Compound, Space group, System, Method, Remark, Result, measured
orthorhombic Sc6IrAg5, No. 71, "Mg at the Ag position (site 1 of 3), 1 in 10", GGA-PBEsol, -, DOS within ~0.4 eV of E_F 0.837 states/eV per atom, -
Fe8N, -, "(101)-oriented film, about 8 Å thick", r²SCAN, -, DOS within ~0.2 eV of E_F 0.622 states/eV per atom; DOS spin polarization near E_F -39.70 %; max. atomic spin moment m_s 2.999 Bohr magnetons, -
orthorhombic CoAsO4, No. 74, "(110) slab, 8.0 Å film", HSE, -, surface energy σ 1.03 J/m^2, -
rhombohedral Pd3S2, No. 155, "(10-11) slab, 4.4 Å film", optB88-vdW, -, DOS within ~0.2 eV of E_F 0.523 states/eV per atom, -
Ca3Ag2Zn, Cmmm, "(100) surface, 5.1 Å film", HSE, -, DOS within ~0.2 eV of E_F 0.652 states/eV per atom, -
NaO, Cmce, -, r2SCAN+D3(BJ), -, computed maximum gap around the Fermi energy 3.190 eV; computed E_LUMO − E_HOMO 3.190 eV, -
Mg4Zr3TiO12, P-1, -, rSCAN, doubtful: it includes the strain energy of another functional's geometry, ΔE_mix vs. Pnma MgTiO3 and Pnma MgZrO3 9.217 meV atom⁻¹, -
monoclinic ZrTi2Nb6, No. 12, "(110) slab, 8.3 Å film", r²SCAN, -, workfunction 3.74 eV, -
orthorhombic Zn4SSe2Te, No. 38, "neutral Te antisite on the Zn site (next to 2 S and 2 Se), 32-atom cell", r²SCAN, -, M_tot per cell 2 Bohr magnetons; max. atomic spin moment m_s 0.678 Bohr magnetons, -
Sc2Ag3, I4/mmm, -, MACE-MPA-0 (machine-learned potential), -, B_0 83 GPa, -
tetragonal VTa2NbC4, No. 119, "neutral Nb-site vacancy, 32-atom cell", r2SCAN+SOC, -, DOS within ~0.4 eV of E_F 0.348 states/eV per atom, -
trigonal Zr3RuRh2, No. 164, -, DFT-LDA, doubtful: it includes the strain energy of another functional's geometry, formation energy from the elements -0.69 eV per atom, -
orthorhombic Ca2CdSb2, No. 62, "(110) slab, 7.7 Å film", r²SCAN, -, computed energy band gap 0.65 eV, -
rhombohedral Pb2TaRuO6, No. 148, "(11-20) slab, 8.5 Å film", r²SCAN, -, E_vac − E_VBM 4.93 eV, -
rhombohedral Pt2Ag3, No. 166, -, PET-MAD-S 1.6 (machine-learned potential), -, c44 23.29 GPa; Hill-averaged Poisson ratio 0.354; longitudinal wave velocity of the polycrystalline aggregate 3.742 km/s; transverse acoustic velocity v_T in polycrystalline form 1.780 km/s; Debye temperature from elastic constants 234.9 K, -
rhombohedral NiAgCu2, No. 160, -, GGA-PBEsol, -, c12 127.2 GPa; c13 107.2 GPa; c33 266.7 GPa; c44 49.19 GPa; Hill-averaged Poisson ratio 0.346; longitudinal wave velocity of the polycrystalline aggregate 4.951 km/s, -
D019 WIr3, P63/mmc, "Cd substituting for W, 1 in 6", GGA-PBEsol, -, DOS within ~0.4 eV of E_F 0.473 states/eV per atom, -
tetragonal Zr2WGe2, No. 127, -, HSE, -, computed energy band gap 0.00 eV, -
monoclinic dialuminum tritelluride (Al2Te3), No. 9, "(010) slab, 6.3 Å film", HSE, -, computed energy band gap 1.73 eV, bulk Al2Te3 (phase not stated): band gap 2.4 eV
trigonal Sr2Au3Al6, No. 157, "Ca at the Sr position, 1 in 6", r²SCAN, -, substitution energy E_sub -0.07 eV, -
rhombohedral MgNiO3, No. 148, -, PET-OMAD-S (machine-learned potential), -, lowest zone-centre optic mode frequency (negative when imaginary) 260.3 1/cm, -
trigonal MgSc2SnO6, No. 164, "(10-10) slab, 8.7 Å film", DFT-LDA, -, E_vac − E_VBM 5.74 eV, -
tetragonal beryllium diphosphide (BeP2), No. 92, -, HSEsol, -, computed min. direct gap 2.114 eV, -
rhombohedral Sr2YAsO6, No. 148, "Si at the As position, 1 in 4", r²SCAN, -, M_tot per cell 1 Bohr magnetons; max. atomic spin moment m_s 0.118 Bohr magnetons, -